Within r2SCAN, Fr2PdF5 in P4/mmm, #123 is found to have an energy above the convex hull of 0.0 meV per atom and a crystallographic density Dx of 5.75 g cm⁻³.

CoNi2Pt in I4/mmm, #139 was studied in r2SCAN, where its ε″ (interband, 3 eV) equals 12 and its ε″ (interband, 5 eV) equals 5.2.

Within r2SCAN, Y2Pt3AuSi4 in P-4m2, #115 is found to have a Si 3p orbital occupancy per atom of 2.9 and an occupied Si 3p band centre relative to EF of -4.26 eV.

Within r2SCAN, Bi4PdO7 in C2/m, #12 is found to have an average volume per atom of 14.7 Å³/atom.

Within r2SCAN, Ca3GaN in Pm-3m, #221 is found to have a ħω_p of 3.64 eV, an rms Fermi velocity ⟨v_F²⟩^(1/2) of 4.37 ×10⁵ m/s and a λ × ρ0 of 16.8 ×10⁻¹⁶ Ω m².

Sr3InRhO6 in R-3c, #167 was studied in r2SCAN, where its size of the O NMR quadrupolar coupling CQ equals 3.91 MHz and its frequency of the uppermost O NQR line equals 1.06 MHz.

NbVSe4 in P-6m2, #187 was studied in r2SCAN+rVV10, where its log-log slope of magnetic moment versus volume equals 0.82 and its K equals 34.9 GPa.

Mg2Co5SnB2 in P4/mbm, #127 was studied in r2SCAN, where its Co 3d orbital occupancy per atom equals 8.0, its occupied Co 3d band centre relative to EF equals -1.78 eV, its Sn 5s orbital occupancy per atom equals 1.4, its occupied Sn 5s band centre relative to EF equals -8.59 eV, its Sn 5p orbital occupancy per atom equals 3.2 and its occupied Sn 5p band centre relative to EF equals -4.16 eV.

Measurements on Nd3B2N4 (Immm) find a density of 7.13 g/cm³ (orthorhombic, calculated from X-ray cell). Within r2SCAN, Nd3B2N4 in Immm is found to have a G of 95.6 GPa, an elastic modulus of 239 GPa, a Poisson's ratio of 0.25, a crystallographic density Dx of 7.01 g cm⁻³, a K of 156 GPa and a universal elastic anisotropy (AU) of 0.34.

K4NiPd3O8 in C2/m, #12 was studied in HSE06, where its magnitude of the largest Ni magnetic moment within atomic spheres equals 1.71 μB.

Within r2SCAN, YMgPd2As2 in P63/mmc is found to have a PDOS(EF) of yttrium 4d orbitals per eV per atom of Y of 0.26, a PDOS(EF) of palladium 4d orbitals per eV per atom of Pd of 0.17, a PDOS(EF) of arsenic 4s orbitals per eV per atom of As of 0.016 and a PDOS(EF) of arsenic 4p orbitals per eV per atom of As of 0.30.

Within r2SCAN+rVV10, C6H5CuOS in P212121, #19 is found to have a me* along b of 0.58 m_0 and an electron effective mass along the a axis of 1.3 m_0.

Rb3Ca2Br3Cl4 in Immm, #71 was studied in r2SCAN+rVV10, where its calculated band gap Eg equals 5.06 eV.

Within HSE06, Li2ScInS4 in P2/m, #10 is found to have a calculated band gap Eg of 2.28 eV.

Within r2SCAN, ordered Rb0.5Na1.5AgSb in Pm, #6 is found to have a r2SCAN gap without SOC of 0.83 eV.

YCuSe2 in Pnma was studied in HSE06, where its calculated band gap Eg equals 2.20 eV.

K3ScSb2Se6 in C2/m was studied in r2SCAN+rVV10, where its electron effective mass m* equals 0.51 m_0.

Co2IrO6 in P42/mnm, #136 was studied in r2SCAN+U, where its largest on-site spin moment (sphere-integrated) equals 0.25 μB and its energy of the most stable non-altermagnetic spin configuration with respect to the most stable altermagnetic one equals -731 meV per magnetic atom.

Within r2SCAN+rVV10, SrLa3Te4 in Cmmm, #65 is found to have a G of 27.2 GPa, an elastic modulus of 69.9 GPa, a Poisson's ratio of 0.28, a crystallographic density Dx of 6.14 g cm⁻³, a K of 54.1 GPa and a universal elastic anisotropy (AU) of 3.3.

RbCoZrSe3 in P21/m, #11 was studied in HSE06, where its calculated direct band gap equals 1.13 eV.

ordered PrOBr0.5Cl0.5 in P4mm, #99 was studied in r2SCAN shifted to the HSE06 gap, where its no(589 nm) equals 2.08 and its refractive index along the c axis at 589 nm equals 2.03.

Within r2SCAN, Co2FeGa in P4/mmm, #123 is found to have a resistivity × MFP, worst axis of 326 ×10⁻¹⁶ Ω m².

BaCuBi2 in Cmcm, #63 was studied in r2SCAN+rVV10, where its Bi 6p orbital occupancy per atom equals 3.9 and its occupied Bi 6p band centre relative to EF equals -2.61 eV.

Within r2SCAN+SOC, Nb3SI3Cl4 in P3m1 is found to have a valence-band spin splitting of 23 meV, a VB spin-splitting coefficient α of 0.09 eV Å, a conduction-band spin splitting of 3 meV and a spin-splitting coefficient αCB of 0.08 eV Å.